DFT results

r2SCAN gives alpha-Ga₂O₃ (plane: (0 0 1), along: 1 0 0) a τ_ideal on (001) along [100] of 9.6 GPa and a shear strain at peak stress of 15 %.
r2SCAN+U gives BaMnTaO5 in C2/m (remark: the magnetic order is undecided) a highest magnetic moment on any atom of 4.23 μ_B, a Js of 0.23 T and a min(E_non-FM) − EFM of -4 meV per magnetic atom.
r2SCAN+rVV10 gives Al1 Ba2 N3 Ni1 in #29 a formation energy per atom of -0.92 eV atom⁻¹.
r2SCAN predicts that Ca3SnO4 in Amm2 has a crystal density of 4.26 g/cm^3, a formation energy ΔEcp relative to the most competing phases of 62 meV atom⁻¹, a cohesive energy Ec of 5.35 eV atom⁻¹ and a total density of states (TDOS) at EF of 0.05 per eV per atom.